First-principles data

With DD-r²SCANH, we obtain for the cadmium hafnium nitride CdHfN2 (space group I4_1/amd) a calculated Eg of 1.69 eV.
Calculations on ordered Sc0.75Ga0.25N (space group Cmmm) (fixed Sc3InN4 cell) with HSE12s yield a calculated Eg of 1.85 eV.
Calculations on the Ag-Cu-Al compound Ag3CuAl2 (space group Pm) with GGA-PBEsol yield a calculated Eg of 0.00 eV.
Calculations on AsGaInN (space group R3m) with vdW-DF-C09 yield a calculated Eg of 0.00 eV.
With DD-r²SCANH, we obtain for NOF (space group P212121) (at 3 GPa) (remark: doubtful: the cells may differ in a second way, such as a distortion that only some of them made, so their differences needn't come from the stated change) a calculated Eg of 5.97 eV.
With HSE, we obtain for Nb3V2CN4 (space group P3m1) a calculated Eg of 0.00 eV.
Calculations on the gold copper tin antimonide Au2Cu2SnSb (space group I4mm) with HSE yield a calculated Eg of 0.00 eV.
With HSE, we obtain for the Sr-Ir-Zn-Cd compound Sr6Ir3Zn2Cd (space group Cm) a calculated Eg of 0.00 eV.
With evGW0@PBEsol, we obtain for the sodium platinum sulfide Na2PtS2 (space group Cmc2_1) a calculated Eg of 2.43 eV.
With HSE, we obtain for ordered ZnS0.5Se0.25Te0.25 (space group I-42m) a calculated Eg of 2.30 eV.
With MGGAC, we obtain for FePdCu2 (space group P4mm) (+2% uniaxial strain along [100], other dimensions held) a calculated Eg of 0.00 eV.
Calculations on AsGa4N3 (space group P3m1) with HSE12 yield a calculated Eg of 0.00 eV.
Calculations on MgLa2N2 (space group I4/mmm) with SOGGA yield a calculated Eg of 0.00 eV.
With HSE, we obtain for ordered HfGe0.5Si0.5O4 (space group Cmm2) a calculated Eg of 4.68 eV.
Calculations on B2CaO6Si (space group R-3) with HSE yield a calculated Eg of 7.82 eV.
Calculations on the lithium scandium tantalum oxide LiSc2TaO6 (space group P2_1/c) with DD-r²SCANH yield a calculated Eg of 6.48 eV.
With HSE, we obtain for Cs2CaMgSb2 (space group P-4m2) a calculated Eg of 1.76 eV.
Calculations on calcium nitride (Ca3N2) (space group P-3m1) ((10-10) in-plane biaxial strain of +2.4%, no out-of-plane cell relaxation) with evGW@r²SCAN yield a calculated Eg of 2.78 eV. In experiments on unstrained Ca3N2 (α, anti-bixbyite, Ia-3), the band gap is 1.55 eV.
With r²SCAN, we obtain for HK3Se (space group Pm-3m) a calculated Eg of 3.53 eV.
Calculations on MoCo2B2 (space group I4/mmm) with r²SCAN yield a calculated Eg of 0.00 eV.
With DFT-LDA, we obtain for GeHf2N4 (space group I-42d) (uniaxially strained by +2.4% along [001], zero transverse strain) a calculated Eg of 1.55 eV.
Calculations on the lead bromide PbBr3 (space group C2/m) (strained +1.12% in shear between [100] and [010]) with evGW0@PBEsol yield a calculated Eg of 3.46 eV.
Calculations on the tungsten chromium oxide WCr2O8 (space group P-3m1) with rVV10 yield a calculated Eg of 0.00 eV.
With mBJ, we obtain for HfTiSi2O8 (space group I-4m2) a calculated Eg of 3.48 eV.